Computed values

Within ωB97X-D3(BJ), gaseous Ta(CH2SiMe3)Cl4⁻ (doublet, anion of: tetrachloro(trimethylsilylmethyl)tantalum) is found to have a Hirshfeld charge q(Ta) of 0.45 e, a Hirshfeld charge on the trimethylsilylmethyl ligand of -0.34 e, a minimum Hirshfeld charge on a single Cl atom of -0.31 e, a most positive stockholder (Hirshfeld) charge of any Cl atom of -0.22 e, a Hirshfeld spin population on the Ta atom of 0.78 and a Hirshfeld spin population on the trimethylsilylmethyl ligand of 0.05.